When single C atom on free-standing 1H-WS2 (monolayer), two S vacancies, one per face, at the shortest possible distance is calculated with transition-state theory on r²SCAN+rVV10 (remark: not checked against measurements; bonds of the sheet break open; only between two bound sites, not for getting free; leaving the opening costs more; rough, by a factor of ten or more; no tunnelling), the log10 of the hopping rate in 1/s over the barrier through the sheet, from the landing position at 25 °C is 4.5, the log10 of the prefactor for crossing the barrier through the sheet in s⁻¹, from where it lands, 25 °C is 13.1, the log10 of the hopping rate in 1/s over the barrier through the sheet, from the landing position at 400 °C is 9.3 and the log10 of the prefactor for crossing the barrier through the sheet in s⁻¹, from where it lands, 400 °C is 13.1.
We ran transition-state theory on RPBE-D3(0) on r²SCAN+rVV10 geometries on a single Ne atom on free-standing graphene with a divacancy whose 4 edge carbons are substituted by N (remark: not checked against measurements; rough, by a factor of ten or more; no tunnelling) and found that its log10 of the permeation rate per pore in s⁻¹ from the gas at 1 bar and 25 °C is -49.7 and its log10 of the permeation rate per pore in s⁻¹ from the gas at 1 bar and 400 °C is -18.7.